Simulation summary

[DFT-r2SCAN] cubic YScRuIr (#216): g(E_F) = 0.44 per eV per atom
[DFT-r2SCAN] monoclinic Ag5InF8 (#12): first-order pressure coefficient of the electronic gap = 12.6 meV/GPa, computed dE_g/d ln V = -0.52 eV, computed dE_g^dir/d ln V = -0.57 eV, bulk modulus −V(∂P/∂V) = 41.5 GPa
[DFT-HSE06] monoclinic Cs2Y2USe6 (#12): computed smallest direct gap = 2.72 eV
[DFT-r2SCAN] tetragonal Ir2HfAl (#123): abs(C_Q) for Al = 1.20 MHz, frequency of the uppermost Al NQR line = 0.359 MHz